{"compound": "orthorhombic MnNi5", "space_group": "Amm2", "method": "PBEsol+DMFT", "max. long-lived d moment (PM state) [μB]": 3.407, "largest unscreened (instantaneous) d-shell local moment [μB]": 3.593}